Calculated properties

| crystal | symmetry | case | method | lattice parameter a [Å] | lattice parameter c [Å] | mass per unit volume [g/cm3] | mean nearest-neighbour distance [Å] | d_min(In–first shell) [Å] | distance from indium to the furthest atom in its first coordination sphere [Å] |
|---|---|---|---|---|---|---|---|---|---|
| AgIn2 | I4/mmm | at 2 GPa | GGA-PBE | 3.243 | 12.72 | 8.377 | 3.025 | 3.025 | 3.331 |